Simulation summary

formula  space group  case  functional  result
PmCu3  P63/mmc  (0001) surface plane, slab: large  DFT (r2SCAN)  r2SCAN-calculated adsorption energy E_ads for H2O -0.90 eV; r2SCAN-calculated adsorption energy E_ads for NH3 -0.95 eV; adsorption energy of H2O relative to that of NH3 at the r²SCAN level 0.052 eV
TaMoN  P4/nmm  (001) surface plane  DFT (r2SCAN)  r2SCAN-calculated adsorption energy E_ads for H2O -0.71 eV; r2SCAN-calculated adsorption energy E_ads for NH3 -0.93 eV; adsorption energy of H2O relative to that of NH3 at the r²SCAN level 0.221 eV
Mg2Ni3Si Laves phase  -  -  DFT (r2SCAN)  r2SCAN-calculated adsorption energy E_ads for H2O -0.91 eV; r2SCAN-calculated adsorption energy E_ads for NH3 -1.07 eV; adsorption energy of H2O relative to that of NH3 at the r²SCAN level 0.157 eV
delta-WN  P-6m2  (0001) surface  DFT (r2SCAN)  r2SCAN-calculated adsorption energy E_ads for H2O -0.64 eV; r2SCAN-calculated adsorption energy E_ads for NH3 -1.22 eV; adsorption energy of H2O relative to that of NH3 at the r²SCAN level 0.58 eV
Y6RhAg5  Cmmm  (100) surface  DFT (r2SCAN)  r2SCAN-calculated adsorption energy E_ads for H2O -0.94 eV; r2SCAN-calculated adsorption energy E_ads for NH3 -1.02 eV; adsorption energy of H2O relative to that of NH3 at the r²SCAN level 0.078 eV
monoclinic LaCu6  -  -  DFT (r2SCAN)  r2SCAN-calculated adsorption energy E_ads for H2O -0.86 eV; r2SCAN-calculated adsorption energy E_ads for NH3 -0.90 eV; adsorption energy of H2O relative to that of NH3 at the r²SCAN level 0.037 eV
ErRhGa  Pnma  (210) surface plane  DFT (r2SCAN)  r2SCAN-calculated adsorption energy E_ads for H2O -0.96 eV; r2SCAN-calculated adsorption energy E_ads for NH3 -1.10 eV; adsorption energy of H2O relative to that of NH3 at the r²SCAN level 0.142 eV
MnP-type nickel monosilicide  Pnma  (011) surface plane  DFT (r2SCAN)  r2SCAN-calculated adsorption energy E_ads for H2O -0.61 eV; r2SCAN-calculated adsorption energy E_ads for NH3 -1.19 eV; adsorption energy of H2O relative to that of NH3 at the r²SCAN level 0.575 eV
Ir3Cu  P4/mmm  slab: large  DFT (r2SCAN)  r2SCAN-calculated adsorption energy E_ads for H2O -0.56 eV
MgAg2Cd  Fm-3m  (110) surface plane  DFT (r2SCAN)  r2SCAN-calculated adsorption energy E_ads for H2O -0.72 eV; r2SCAN-calculated adsorption energy E_ads for NH3 -0.90 eV; adsorption energy of H2O relative to that of NH3 at the r²SCAN level 0.179 eV
YTaC2  R-3m  (10-14) surface plane  DFT (r2SCAN)  r2SCAN-calculated adsorption energy E_ads for H2O -0.79 eV
β-zinc pyrovanadate  C2/m  (110) surface plane  DFT (r2SCAN)  r2SCAN-calculated adsorption energy E_ads for H2O -0.84 eV; r2SCAN-calculated adsorption energy E_ads for NH3 -0.99 eV; adsorption energy of H2O relative to that of NH3 at the r²SCAN level 0.15 eV
SmCu4Ag  F-43m  (110) surface plane, slab: large  DFT (r2SCAN)  r2SCAN-calculated adsorption energy E_ads for H2O -0.90 eV; r2SCAN-calculated adsorption energy E_ads for NH3 -1.04 eV; adsorption energy of H2O relative to that of NH3 at the r²SCAN level 0.136 eV
Sc2Ru5AlSi2  P4/mbm  (001) surface, slab: large  DFT (r2SCAN)  r2SCAN-calculated adsorption energy E_ads for H2O -1.00 eV; r2SCAN-calculated adsorption energy E_ads for NH3 -1.55 eV; adsorption energy of H2O relative to that of NH3 at the r²SCAN level 0.541 eV
Cu3Ge (tricopper germanide)  P63/mmc  (10-10) surface plane  DFT (r2SCAN)  r2SCAN-calculated adsorption energy E_ads for H2O -0.34 eV; r2SCAN-calculated adsorption energy E_ads for NH3 -0.62 eV; adsorption energy of H2O relative to that of NH3 at the r²SCAN level 0.276 eV
HoCoC  P42/mmc  (102) surface plane  DFT (r2SCAN)  r2SCAN-calculated adsorption energy E_ads for H2O -1.21 eV; r2SCAN-calculated adsorption energy E_ads for NH3 -0.97 eV; adsorption energy of H2O relative to that of NH3 at the r²SCAN level -0.234 eV